DFT results

DFT (PBEsol) gives Mn at the coincidence interface of Rh(111) with N-terminated wurtzite AlN(000-1) (one solute atom per 0.75 nm², matched at 4:3 surface cells, rotated by 30°, AlN strained by -0.1% and -0.1%) (remark: the same calculation in r2SCAN missed its lab check; an idealized interface, with no sites tried inside the AlN; includes a transfer of charge that parted faces wouldn't have) a Rice-Wang change in the work of separation per solute atom (negative if embrittling) (solute on the AlN fracture surface) of -1.39 eV.
hybrid DFT (HSE06) gives nitrogen substituting for oxygen next to zinc substituting for aluminum in alpha-aluminum oxide (space group R$\bar{3}$c) (ground-state structure at each charge state q) (remark: the pair may not be bound; its two charges lie on unlike sites or axes; not checked against measurements) a transition level above valence band (-1/-2) of 3.77 eV, a pressure coefficient of the transition level's height above the valence band (-1/-2) of 15 meV/GPa and a pressure coefficient of the transition level's depth below the conduction band (-1/-2) of 36 meV/GPa.